DFT results

HSE06+D3 run on C19H14F6N2 (P-1), at a pressure of 1 GPa finished: calculated minimum direct band gap = 2.617 eV
r2SCANh run on Al4BP5 (I-4m2) finished: calculated minimum direct band gap = 1.826 eV
rVV10 run on InBiSe2 (R3m), +1.5% [1-100] uniaxial strain, lateral dimensions fixed finished: calculated minimum direct band gap = 0.330 eV
HSE run on rock-salt BaS (Fm-3m) finished: calculated minimum direct band gap = 3.263 eV, arithmetic mean of the Voigt and Reuss shear moduli = 25.90 GPa, Young's modulus E in the Hill approximation = 65.00 GPa, second-order elastic constant C11 = 95.59 GPa, second-order elastic constant C12 = 18.42 GPa, second-order elastic constant C44 = 19.74 GPa [lab value: smallest direct gap = 3.94 eV (NaCl structure, 2 K, at X)]
r2SCAN+D3(BJ) run on C2H10N2S5 (P21212) finished: calculated minimum direct band gap = 1.438 eV
DD-RSH-CAM run on Mg2GeS4 (P-3m1), on the lattice of Mg2SiS4 finished: calculated minimum direct band gap = 3.381 eV
GLLB-SC run on K2NiF4-type Ca2SiO4, at a pressure of 8 GPa finished: calculated minimum direct band gap = 8.693 eV
HSE run on ordered Zr0.75Ti0.25O2 (Pmm2) finished: calculated minimum direct band gap = 4.397 eV
DD-RSH-CAM run on Al3BAs3Sb (Amm2) finished: calculated minimum direct band gap = 1.343 eV
HSE12s run on NaAlSnPbO6 (R3) finished: calculated minimum direct band gap = 2.718 eV
PBE0 run on baddeleyite-type TiO2 (P21/c), +3% uniaxial strain along [010] finished: calculated minimum direct band gap = 4.708 eV [lab value: unstrained TiO2 (anatase, I41/amd): smallest direct gap = 3.5 eV]
PBE0-1/3 run on Li4CdN2 (C2/m), -2.4% biaxial strain in the (0001) plane finished: calculated minimum direct band gap = 3.578 eV, median ħω of optical transitions = 6.318 eV
HSE06+D3(BJ) run on C4HClN2S2 (P21/c), at 1 GPa finished: calculated minimum direct band gap = 2.326 eV
HSE run on Ti3Pd3GeSi2 (Imm2) finished: calculated minimum direct band gap = 1.275 eV, median ħω of optical transitions = 3.049 eV
HSEsol run on KNaSrCaI6 (R3) finished: calculated minimum direct band gap = 4.911 eV
GGA-PBEsol run on Zn5SeTe4 (Cm), +3% uniaxial strain along [001] finished: calculated minimum direct band gap = 0.915 eV
GGA-PBEsol run on Ca3YNP2 (Immm), uniaxial strain ∥ [001]: -0.75% finished: calculated minimum direct band gap = 0.758 eV
LMBJ run on CsAuF6 (R-3) finished: calculated minimum direct band gap = 4.444 eV
GW (G₀W₀@r2SCAN) run on Cs2NiTeO6 (P-3m1), at a pressure of 12 GPa finished: calculated minimum direct band gap = 4.104 eV
r²SCAN run on Y3ScO6 (R3), -0.8% uniaxial strain along [0001] finished: calculated minimum direct band gap = 5.144 eV
DD-RSH-CAM run on SiH3BrClF (Pnma) finished: calculated minimum direct band gap = 6.157 eV
rSCAN run on NbNO5 (P4/nmm) finished: calculated minimum direct band gap = 3.138 eV
r2SCAN+rVV10 run on Hf3SSe3Te2 (Cm), uniaxial strain ∥ [010]: -0.75% (remark: doubtful: the gap is so narrow that the bands may be crossed or inverted) finished: calculated minimum direct band gap = 0.210 eV
r2SCAN+rVV10 run on Ti2ZrSnS8 (P2/m) finished: calculated minimum direct band gap = 0.644 eV
GGA-PBEsol run on SrHF (P4/nmm) finished: calculated minimum direct band gap = 2.653 eV
HSE run on ordered SnSe0.5Te0.5 (Pmn21) finished: calculated minimum direct band gap = 1.148 eV
HSE run on Al5GaNP3As2 (Pm) finished: calculated minimum direct band gap = 0.864 eV
HSE run on BSb (P42/mnm), applied [110]–[001] shear of +1.2% finished: calculated minimum direct band gap = 1.342 eV, directional harmonic mean hole mass ⟨1/mh*⟩⁻¹ = 0.269 m0, ΔE vs. the undeformed cell = 0.670 meV atom⁻¹, shear stress = 0.948 GPa
HSE run on Y2C3N6 (C2/m) finished: calculated minimum direct band gap = 3.818 eV
HSE run on Ba3SrGe2O6 (P-3m1), +2% biaxial strain in the (10-10) plane, other dimensions held finished: calculated minimum direct band gap = 3.051 eV, directional harmonic mean hole mass ⟨1/mh*⟩⁻¹ = 0.938 m0, ΔE vs. the undeformed cell = 6.326 meV atom⁻¹, mean in-plane normal stress in the tension-positive convention = 2.519 GPa
HSE run on Sc2AlGaN4 (Pm), at a pressure of 5 GPa finished: calculated minimum direct band gap = 2.826 eV
r2SCAN+rVV10 run on HfSnPtSe6 (R3), at a pressure of 1 GPa finished: calculated minimum direct band gap = 1.388 eV